First-principles data

At the DFT-r2SCAN level, Bi₂O₂Te [I4/mmm, tetragonal] (biaxially strained by -1.6% in the (001) plane) shows an out-of-plane strain normal to (001) of 1.425 %.
According to rVV10, ordered Sn₀.₅Ge₀.₅O [P4mm, tetragonal] (biaxially strained by -4.5% in the (001) plane) has an out-of-plane strain normal to (001) of 3.807 %.
According to DFT-r2SCAN, scheelite NbLuO₄ (biaxially strained by +1% in the (001) plane) has an out-of-plane strain normal to (001) of -0.626 %.
According to DFT-r2SCAN, PtCuCaSi₂ [I4̄m2, tetragonal] (biaxially strained by +2.4% in the (001) plane) has an out-of-plane strain normal to (001) of -2.095 %.
At the DFT-r2SCAN level, GaCuCl₄ [I4̄, tetragonal] (biaxially strained by -2% in the (001) plane) shows an out-of-plane strain normal to (001) of 1.804 %.
According to DFT-r2SCAN, CsFrAt₂ [P4/mmm, tetragonal] (biaxially strained by -1.6% in the (001) plane) has an out-of-plane strain normal to (001) of 0.948 %.
At the DFT-r2SCAN level, ordered Mg₀.₅Zn₀.₅S [P4̄m2, tetragonal] (biaxially strained by +1% in the (001) plane) shows an out-of-plane strain normal to (001) of -1.331 %.
At the DFT-r2SCAN level, ordered Sc₀.₅Al₀.₅N [P4/mmm, tetragonal] (biaxially strained by +1.6% in the (001) plane) shows an out-of-plane strain normal to (001) of -1.050 %.
According to r2SCAN+D3(BJ), Ta₃ZrSi₄Te₄ [I4mm, tetragonal] (biaxially strained by +1.2% in the (001) plane) has an out-of-plane strain normal to (001) of -0.946 %.
According to DFT-r2SCAN, scheelite-type MoSrO₄ (biaxially strained by -0.75% in the (001) plane) has an out-of-plane strain normal to (001) of 0.654 %.
According to DFT-r2SCAN, rutile-type ZrO₂ (biaxially strained by +1% in the (001) plane) has an out-of-plane strain normal to (001) of -0.620 %.
According to DFT-r2SCAN, Cu₂AgAsTe₄ [I4̄2m, tetragonal] (biaxially strained by -1.6% in the (001) plane) has an out-of-plane strain normal to (001) of 2.185 %.
According to DFT-r2SCAN, Zn₂CdS₃ [I4̄m2, tetragonal] (biaxially strained by +0.75% in the (001) plane) has an out-of-plane strain normal to (001) of -0.948 %.
According to DFT-HSE06, ordered Mg₀.₂₅Hg₀.₂₅Zn₀.₅Se [P4̄m2, tetragonal] (biaxially strained by -3% in the (001) plane) has an out-of-plane strain normal to (001) of 3.673 %.
According to DFT-r2SCAN, TaYAs [I4/mmm, tetragonal] (biaxially strained by +2.25% in the (001) plane) has an out-of-plane strain normal to (001) of -1.395 %.
According to DFT-HSE06, SnTaNbO6 [Cm] (-0.5% biaxial strain in the (001) plane) has an out-of-plane strain normal to (001) of 0.815 %.
According to DFT-r2SCAN, SnIrCa [P4/nmm, tetragonal] (biaxially strained by +3% in the (001) plane) has an out-of-plane strain normal to (001) of -2.025 %.
According to DFT-r2SCAN, CuAu-I-type PdMn (biaxially strained by +0.5% in the (001) plane) has an out-of-plane strain normal to (001) of -0.675 %.
At the DFT-r2SCAN level, Mg3BN3 [P4/mmm] (-2% biaxial strain in the (001) plane) shows an out-of-plane strain normal to (001) of 0.754 %.
At the DFT-HSE06 level, ordered GaP₀.₂As₀.₈ [I4̄m2, tetragonal] (biaxially strained by +0.8% in the (001) plane) shows an out-of-plane strain normal to (001) of -0.681 %.
At the DFT-r2SCAN level, Cu2HgPbS4 [I-42m] (-1% biaxial strain in the (001) plane) shows an out-of-plane strain normal to (001) of 1.397 %.
According to DFT-HSE06, MgHgTe2 [P-4m2] (-0.5% biaxial strain in the (001) plane) has an out-of-plane strain normal to (001) of 0.664 %.
At the r2SCAN+D3(BJ) level, SnPd₅Se₂ [I4/mmm, tetragonal] (biaxially strained by +1.5% in the (001) plane) shows an out-of-plane strain normal to (001) of -1.919 %.
According to DFT-r2SCAN, La₂MgSiO₆ [I4/m, tetragonal] (biaxially strained by -2.4% in the (001) plane) has an out-of-plane strain normal to (001) of 1.845 %.
At the DFT-r2SCAN level, Zr2Ti2GeSi [P4mm] (-1% biaxial strain in the (001) plane) shows an out-of-plane strain normal to (001) of 0.559 %.
According to DFT-r2SCAN, Mg5SSe4 [I4/mmm] (+1.5% biaxial strain in the (001) plane) has an out-of-plane strain normal to (001) of -0.866 %.
At the DFT-r2SCAN level, ordered Mg₀.₄Cd₀.₆Se [I4̄m2, tetragonal] (biaxially strained by +0.5% in the (001) plane) shows an out-of-plane strain normal to (001) of -0.743 %.
At the DFT-PBEsol level, anatase (TiO₂) (biaxially strained by -0.8% in the (001) plane) shows an out-of-plane strain normal to (001) of 1.279 %.
According to DFT-r2SCAN, IrCoLuGe₂ [I4̄m2, tetragonal] (biaxially strained by +1.5% in the (001) plane) has an out-of-plane strain normal to (001) of -1.187 %.
At the DFT-r2SCAN level, SnAuCu [I4/mmm, tetragonal] (biaxially strained by +1.5% in the (001) plane) shows an out-of-plane strain normal to (001) of -1.634 %.
According to DFT-r2SCAN, SiO₂ [P2₁/c, monoclinic] (biaxially strained by -1.6% in the (001) plane) (remark: doubtful: two programs disagree under PBEsol) has an out-of-plane strain normal to (001) of 0.485 %.
According to DFT-r2SCAN, Ir₂ZrCa [P4/mmm, tetragonal] (biaxially strained by -1.5% in the (001) plane) has an out-of-plane strain normal to (001) of 1.229 %.